bare Rh(111) surface, bis(ethylcyclopentadienyl)ruthenium adsorbed, A = 0.99 nm² per cell by r2SCAN+rVV10 (remark: crowded by its periodic images; r2SCAN+rVV10's magnetism here may be an artefact; the adsorbed molecule has a nearly broken bond) → shortest adsorbate–surface Ru–Rh distance (Ru of the adsorbate, Rh of the surface) 2.50 Å, shortest adsorbate–surface C–Rh distance (C of the adsorbate, Rh of the surface) 2.08 Å, maximum fractional increase in the molecule's Ru-C bond length upon adsorption 100 %, Bader charge of the adsorbate -0.05 e